Computed values

We ran HISS on Ca3Zn3Cd (Imm2) and found that its theoretical VBM–CBM gap is 0.0 eV.
We ran LAK on Mo2ZnN (P63/mmc) and found that its theoretical VBM–CBM gap is 0.0 eV.
We ran vdW-DF on Pt6SnTa (P4/mmm) and found that its theoretical VBM–CBM gap is 0.0 eV.
When BiFeO3 (P4mm) (+2.4% uniaxial strain along [110]) is calculated with B3PW91 (remark: doubtful: the step to a band edge, which was taken from another method's bands, may not hold here), the theoretical VBM–CBM gap is 3.3 eV.
When Ge3Si (P21/m) (-2% biaxial strain in the (001) plane) is calculated with LDA, the theoretical VBM–CBM gap is 0.0 eV.
When Ag2HgS3SeSn (Cm) is calculated with HSE06, the theoretical VBM–CBM gap is 0.8 eV.
When O8ScSe2Tl (P-3m1) is calculated with PBEsol, the theoretical VBM–CBM gap is 3.6 eV.
When Br3CoCs (Pm-3m) is calculated with PBEsol (remark: not the ground state), the theoretical VBM–CBM gap is 0.0 eV.
We ran HSE06 on CrFeH (Pmma) (-0.75% biaxial strain in the (100) plane) and found that its theoretical VBM–CBM gap is 0.0 eV.
When SnV2S6 (C2/m) (spins ferromagnetic) is calculated with HSE06+D3(BJ), the theoretical VBM–CBM gap is 0.0 eV.
When AlGa4InN6 (Pmm2) is calculated with vdW-DF, the theoretical VBM–CBM gap is 1.7 eV.
We ran HSEsol on CdHfN2 (I41/amd) and found that its theoretical VBM–CBM gap is 1.5 eV.
When Ti2VMoS8 (Pmm2) is calculated with PBEsol+DMFT, the theoretical VBM–CBM gap is 0.0 eV.
Measurements on unstrained ZnSnAs2 (I-42d) find a band gap of 0.7 eV. When chalcopyrite zinc tin arsenide (I-42d) (+1.5% biaxial strain in the (001) plane) is calculated with HSEsol, the theoretical VBM–CBM gap is 0.4 eV.
As measured, Pd2Si2U (I4/mmm) has a band gap of 0 eV (ThCr2Si2 type, a metal, no gap). When Pd2Si2U (I4/mmm) is calculated with HISS, the theoretical VBM–CBM gap is 0.0 eV.
When Co2GeLa2P2Si (P2_1/m) (spins alternating (010) planes) is calculated with PBEsol, the theoretical VBM–CBM gap is 0.0 eV.